Within r2SCAN+D3(BJ), In4S2Se3Te (space group Pm) is found to have a V/N of 26.6 A^3/atom.